When spinel MgRh<sub>2</sub>O<sub>4</sub> is calculated with r2SCAN+rVV10, the bulk elastic modulus is 193 GPa.
When MnP<sub>2</sub>O<sub>7</sub> in P6<sub>3</sub>/m, No. 176 is calculated with r2SCAN+U, the computed E<sub>g</sub> is 2.44 eV.
When a (100) slab of CaMnO<sub>3</sub> in Pnma, No. 62 is calculated with r2SCAN+U (remark: with the H2O and NH3 split), the H<sub>2</sub>O adsorption energy minus NH<sub>3</sub> adsorption energy on a metal/metalloid cation is -0.67 eV.
When LiV<sub>3</sub>O<sub>8</sub> in P2<sub>1</sub>/m, No. 11 is calculated with r²SCAN, the ΔH<sub>f</sub> is -2.50 eV per atom.
When YBi<sub>3</sub>Ta<sub>12</sub>O<sub>36</sub> in Cm, No. 8 is calculated with r2SCANh, the net magnetic moment μ is 0.00 μB/atom.
When W2CuYBa4O12 in P4/mmm is calculated with r²SCAN, the mass per unit volume is 7.25 g cm⁻³, the formation energy ΔE<sub>cp</sub> relative to the most competing phases is 39 meV/atom and the cohesive energy is 6.17 eV per atom.
We ran a search for surface states (r2SCAN) on ordered Mg<sub>0.5</sub>Cd<sub>0.5</sub>GeP<sub>2</sub> in I-4, No. 82 (remark: may differ on a face or cut of like energy) and found that its computed in-gap extent of unoccupied surface states below the bulk CBM is 0.70 eV, its computed extent of occupied surface states into the band gap is 0.00 eV and its computed combined extension of occupied and unoccupied surface states into the gap is 0.70 eV.
We ran r²SCAN on a (001) slab of Tb<sub>2</sub>PtAl<sub>4</sub>Si<sub>2</sub> in I4/mmm, No. 139 and found that its WF is 2.58 eV.
When a (001) slab of Hf<sub>3</sub>Zr<sub>2</sub>Si<sub>4</sub> in P4<sub>1</sub>2<sub>1</sub>2, No. 92 is calculated with r²SCAN, the surface energy per unit area is 2.15 J/m².
When Ta<sub>3</sub>Te<sub>2</sub> in I4/mmm, No. 139 is calculated with rev-vdW-DF2, the mass per unit volume is 11.86 g cm⁻³, the formation energy ΔE<sub>cp</sub> relative to the most competing phases is 4 meV/atom and the density of states at the Fermi level is 0.50 per eV per atom.
When NaGaGeS<sub>4</sub> in I-4, No. 82 is calculated with r2SCAN+rVV10, the ΔH<sub>f</sub> is -0.83 eV per atom.
When the (102) surface of AgZn2InTe4 in I-42m is calculated with the study of adsorption in HSE06 (starting from r2SCAN+rVV10's structures), the HSE06 adsorption energy of CO is -0.18 eV.
When Sc2RuAl3 in P63/mmc is calculated with r²SCAN, the ΔH<sub>f</sub> is -0.70 eV per atom.
We ran r²SCAN on the (021) surface of Cd3V2O8 in P21 and found that its surface energy per unit area is 0.73 J/m².
We ran r2SCAN+U on CaVSiO5 in C2/c (remark: the magnetic order is undecided) and found that its maximum atomic magnetic moment μ<sub>max</sub> is 0.79 μ_B, its magnetic polarization J is 0.00 T and its ferromagnetic stabilization energy relative to the lowest competing magnetic order is -1 meV per magnetic atom.
When ScHf<sub>4</sub>N<sub>5</sub> in R-3m, No. 166 is calculated with r²SCAN, the bulk elastic modulus is 267 GPa.
We ran r²SCAN on Fe<sub>4</sub>AlSi<sub>3</sub> in R3, No. 146 and found that its volume is 11.4 Å³ per atom.
When interstitial C in Zr<sub>2</sub>TaC<sub>3</sub> in I4/mmm, No. 139 is calculated with r²SCAN, the E<sub>b</sub> of one added C atom is -3.46 eV, the V(host + one C atom) − V(host) is 12.3 Å^3 and the total magnetic moment of the cell with one extra C atom relative to the pristine cell is 0.00 μ_B.
When SrPt<sub>5</sub>Si<sub>2</sub> in Immm, No. 71 is calculated with r²SCAN, the rigidity modulus is 71 GPa and the Young's modulus is 185 GPa.
When CdSc<sub>2</sub>O<sub>4</sub> in Pnma, No. 62 is calculated with r²SCAN, the bulk elastic modulus is 165 GPa.
When a (10-1) slab of α-NdB<sub>3</sub>O<sub>6</sub> is calculated with r²SCAN (remark: 4f levels left out), the electron affinity (semilocal DFT) is 0.76 eV and the ionization potential (semilocal DFT) is 6.99 eV.
We ran r²SCAN on a (100) slab of NiRhSn<sub>4</sub> in P4/mmm, No. 123 (spin polarization neglected) and found that its WF is 4.47 eV.
When HgZn2Se3 in Cc is calculated with the study of doping limits (r2SCAN+rVV10, against HSE06's band edges), the n-type dopability limit below the conduction-band minimum (CBM) is -0.10 eV and the p-type pinning level E<sub>pin</sub> − E<sub>VBM</sub> is -0.30 eV.
We ran a hydrogen-like model (on r2SCAN+rVV10's band mass) on H in an interstitial position in ordered Mg<sub>0.25</sub>Hg<sub>0.5</sub>Cd<sub>0.25</sub>S in I-42m, No. 121 (remark: a hydrogen-like estimate) and found that its depth of the defect donor level from the conduction band edge (HSE06 hybrid functional) is 0.01 eV and its HSE06 trap depth of the deepest defect level, relative to the nearest band edge is 0.01 eV.